Simulation summary

* VGe2 [I4/mmm, No. 139], +3.6% shear strain between [001] and [110]: PBEsol near-Fermi-level density of states (DOS, window half-width ≈ 0.2 eV) 0.428 states/eV per atom, Fermi-surface average of vF 4.792 10⁵ m/s, strain energy per atom 8.996 meV atom⁻¹, shear component of the stress tensor 5.564 GPa
* RuZr2Si2 [Immm, No. 71], +1% uniaxial strain along [001], other dimensions held: r²SCAN+SOC near-Fermi-level density of states (DOS, window half-width ≈ 0.2 eV) 0.519 states/eV per atom, strain energy per atom 1.668 meV atom⁻¹, uniaxial stress (+ tensile, − compressive) 3.146 GPa
* Nb3Se2 [I4/mmm, No. 139]: r²SCAN+rVV10 near-Fermi-level density of states (DOS, window half-width ≈ 0.2 eV) 0.391 states/eV per atom
* AlV3Nb2 [R-3m, No. 166]: AM05+SOC near-Fermi-level density of states (DOS, window half-width ≈ 0.2 eV) 1.060 states/eV per atom
* hexagonal close-packed Ti: vdW-DF3-opt2 near-Fermi-level density of states (DOS, window half-width ≈ 0.2 eV) 1.141 states/eV per atom, Fermi-surface average of vF 2.677 10⁵ m/s
* Au6PdZn [I4/mmm, No. 139]: MS0 (remark: doubtful) near-Fermi-level density of states (DOS, window half-width ≈ 0.2 eV) 0.327 states/eV per atom
* Al3PdTi2 [R-3m, No. 166]: r²SCAN+D3(BJ) near-Fermi-level density of states (DOS, window half-width ≈ 0.2 eV) 0.483 states/eV per atom, spin polarisation in the vicinity of the Fermi level -10.06 %, largest local magnetic moment (spin contribution) 0.967 μB
* Cr3Si [Pm-3n, No. 223], -1% biaxial strain in the (111) plane: BLYP near-Fermi-level density of states (DOS, window half-width ≈ 0.2 eV) 0.733 states/eV per atom, strain energy per atom 3.019 meV atom⁻¹, average in-plane stress (tensile positive) -4.343 GPa
* Ir2RuW [I-4m2, No. 119], on the lattice of WRuNi2: r²SCAN near-Fermi-level density of states (DOS, window half-width ≈ 0.2 eV) 0.575 states/eV per atom, Fermi-surface average of vF 5.953 10⁵ m/s
* YScCTe [P63mc], on the lattice of YScCSe: r²SCAN near-Fermi-level density of states (DOS, window half-width ≈ 0.2 eV) 0.130 states/eV per atom
* RuNiZnGa [F-43m]: HSE06 near-Fermi-level density of states (DOS, window half-width ≈ 0.2 eV) 0.294 states/eV per atom, Fermi-surface average of vF 7.261 10⁵ m/s, G_VRH 89.39 GPa, Young's modulus (Voigt–Reuss–Hill average) 232.1 GPa, stiffness matrix element C11 276.9 GPa, stiffness matrix element C12 148.8 GPa
* Pt2TaMg [P4/mmm, No. 123]: SCAN+rVV10 near-Fermi-level density of states (DOS, window half-width ≈ 0.2 eV) 0.335 states/eV per atom, Fermi-surface average of vF 7.133 10⁵ m/s
* IrRu [P3m1, No. 156]: LDA near-Fermi-level density of states (DOS, window half-width ≈ 0.2 eV) 0.888 states/eV per atom
* MoTi [Cmmm, No. 65]: SCAN+rVV10 near-Fermi-level density of states (DOS, window half-width ≈ 0.2 eV) 1.107 states/eV per atom, Fermi-surface average of vF 4.632 10⁵ m/s
* InHf4B2P [P-6m2, No. 187], on the lattice of Nb4InB2P: PBEsol near-Fermi-level density of states (DOS, window half-width ≈ 0.2 eV) 0.426 states/eV per atom
* Cr7Nb [I4/mmm, No. 139]: PBEsol+SOC near-Fermi-level density of states (DOS, window half-width ≈ 0.2 eV) 0.671 states/eV per atom
* SnMnMg [P4/nmm, No. 129]: HSE06 near-Fermi-level density of states (DOS, window half-width ≈ 0.2 eV) 0.270 states/eV per atom, spin polarisation in the vicinity of the Fermi level -17.26 %, largest local magnetic moment (spin contribution) 4.405 μB
* RhGa [Pm-3m], on the lattice of CoGa: PBEsol near-Fermi-level density of states (DOS, window half-width ≈ 0.2 eV) 0.300 states/eV per atom, Fermi-surface average of vF 5.599 10⁵ m/s
* Al2Ag2La [I4/mmm, No. 139]: HSE06 near-Fermi-level density of states (DOS, window half-width ≈ 0.2 eV) 0.447 states/eV per atom
* ZnPdSrBa [R3m, No. 160], on the lattice of BaSrPdAl: optB86b-vdW near-Fermi-level density of states (DOS, window half-width ≈ 0.2 eV) 0.718 states/eV per atom
* HgCu2GeTe2SSe [Cm, No. 8], -2.4% uniaxial strain along [001]: LDA near-Fermi-level density of states (DOS, window half-width ≈ 0.2 eV) 0.088 states/eV per atom, strain energy per atom 2.979 meV atom⁻¹, uniaxial stress (+ tensile, − compressive) -1.636 GPa
* RhB2 [Pmmn]: r²SCAN near-Fermi-level density of states (DOS, window half-width ≈ 0.2 eV) 0.449 states/eV per atom, orientationally averaged unscreened plasma frequency 5.028 eV, bulk resistivity × MFP, directional mean 9.375 10⁻¹⁶ Ω m²
* NbS [Cm, No. 8]: r²SCAN+rVV10 near-Fermi-level density of states (DOS, window half-width ≈ 0.2 eV) 0.242 states/eV per atom, Fermi-surface average of vF 2.363 10⁵ m/s
* LiAgRh4 [Pmmm, No. 47], +3.6% shear strain between [010] and [001]: HISS+SOC near-Fermi-level density of states (DOS, window half-width ≈ 0.2 eV) 0.531 states/eV per atom, strain energy per atom 5.396 meV atom⁻¹, shear component of the stress tensor 3.432 GPa